First-principles data

[rev-vdW-DF2] cyclo[C(CH₂CH₃)CH₂CH₂CH₂CH₂]* on Rh(100): shortest H–Rh bond length between adsorbate and surface = 1.96 Å, shortest C–Rh bond length between adsorbate and surface = 2.14 Å, d_max(C-C) within the adsorbate = 1.54 Å, maximum C-H bond length within the adsorbate = 1.15 Å